- rock-salt rubidium iodide: rSCAN electron effective mass 0.34 m_e [experimental value: electron mass 0.72 m_e (polaron mass, low temperature, cyclotron resonance)]
- rhombohedral Al2AsSb (R3m), +2% [11-20] uniaxial strain: SevenNet-0 (machine-learned potential) lowest optical phonon at the zone centre (negative if imaginary) 67.38 cm⁻¹
- tetragonal strontium stannate (P4/mbm), (001) plane strained biaxially by +1.6%: HSE06@PBE theoretical band gap 2.6 eV [experimental value: unstrained SrSnO3 (perovskite, Pnma): optical gap 4.06 eV]
- MoWTe4, two-dimensional crystal, biaxially strained in plane by -1.5%: HSE06@PBE theoretical smallest direct gap 1.732 eV